{"formula": "Hf5S6Se2Te2", "sg": "Cm", "case": "neutral S vacancy (site 3 of 6), 30-atom cell, from the pure elements", "xc": "vdW-DF2", "remark": "doubtful: it includes the strain energy of another functional's geometry", "formation energy [eV]": 4.1}
{"formula": "Nb4Mo5", "sg": "P-3m1", "case": "V_Mo^{×} (next to 8 Nb), Nb-rich case, periodic cell with 36 atoms", "xc": "GGA-PBEsol", "formation energy [eV]": 2.9}
{"formula": "ordered Ni7Ga0.5Al0.5", "sg": "P4/mmm", "case": "Al_Ni^{×} (site 3 of 5), 32-atom supercell, elemental reference states", "xc": "GGA-PBEsol", "formation energy [eV]": -0.7}
{"formula": "RbPS3", "sg": "Immm", "case": "V_S^{×} (3-fold site), 40-atom supercell, elemental reference states", "xc": "r2SCAN+D3(BJ)-ATM", "remark": "doubtful: it includes the strain energy of another functional's geometry", "formation energy [eV]": 1.2}
{"formula": "BaZn3Ga", "sg": "I4mm", "case": "V_Ga^{×}, 25-atom supercell, elemental reference states", "xc": "OFR2", "remark": "doubtful: it includes the strain energy of another functional's geometry", "formation energy [eV]": 1.0}
{"formula": "CsLiCd3O4", "sg": "Cm", "case": "V_Cd^{×} (site 1 of 3), 27-atom supercell, elemental reference states", "xc": "AM05", "remark": "doubtful: it includes the strain energy of another functional's geometry", "formation energy [eV]": 4.5}
{"formula": "CaIrSn", "sg": "P31m", "case": "neutral Sn vacancy, 27-atom cell, from the pure elements", "xc": "revTPSS", "remark": "doubtful: it includes the strain energy of another functional's geometry", "formation energy [eV]": 3.0}
{"formula": "Sr2CaPd4In3", "sg": "P-4m2", "case": "neutral Pd vacancy (site 2 of 3), 30-atom cell, from the pure elements", "xc": "PET-OMAD-S (machine-learned potential)", "formation energy [eV]": 0.9}
{"formula": "PdZn7", "sg": "Fm-3m", "case": "neutral O interstitial, 32-atom cell, Pd-rich", "xc": "GGA-PBEsol", "formation energy [eV]": -1.1}
{"formula": "Si3Ge2Sn", "sg": "P1", "case": "V_Ge^{×} (next to 2 Ge and 2 Si), 48-atom supercell, elemental reference states", "xc": "DFT-LDA", "remark": "doubtful: it includes the strain energy of another functional's geometry", "formation energy [eV]": 1.4}
{"formula": "La3AlO", "sg": "Pm-3m", "case": "V_La^{×}, 40-atom supercell, elemental reference states", "xc": "MACE-MPA-0 (machine-learned potential)", "formation energy [eV]": 1.2}
{"formula": "Ca2LaZn2Ga2", "sg": "R-3m", "case": "Ga_Zn^{×}, 28-atom supercell, elemental reference states", "xc": "r2SCAN meta-GGA", "formation energy [eV]": -0.4}